* isolated neutral K–Se diatomic system, lowest electronic state found, relative to the separate atoms: scalar-relativistic ωB97M-V (remark: not checked against measurements) V(r = 0.5 Å) 1217.2 eV, V(r = 0.6 Å) 678.0 eV, V(r = 0.7 Å) 415.0 eV, V(r = 0.8 Å) 270.4 eV, V(r = 0.9 Å) 180.2 eV, V(r = 1 Å) 120.2 eV
* Ir(CH2CHCHCH2)Cp adsorbed on Ir(211): rev-vdW-DF2 shortest bond between an Ir atom of the adsorbate and an Ir atom of the surface 2.64 Å, closest C(ads)–Ir(surf) contact 2.13 Å, d_max(C-C) within the adsorbate 1.52 Å, r_max(Ir–C), adsorbate-internal bonds 2.33 Å
* monolayer H-MoTe2 on a polar monolayer of α-In2Se3-type Ga2S3, 1×1 on 1×1 cells, the polar layer strained to fit, the polar layer's dipole away from H-MoTe2, which lies on its sixfold side: HSE06 on r2SCAN+rVV10 geometries (remark: not checked against measurements) valence band offset (H-MoTe2's edge minus the polar layer's) 2.122 eV, valence band edge of H-MoTe2 relative to the vacuum below the polar layer -3.583 eV, conduction band offset (H-MoTe2's edge minus the polar layer's) 0.928 eV, conduction band edge of H-MoTe2 relative to the vacuum below the polar layer -2.051 eV
* gaseous Ga(iPr), name: isopropylgallium: CCSD(T)//ωB97X-D3(BJ) (remark: not checked against measurements) ionization energy (adiabatic) 7.16 eV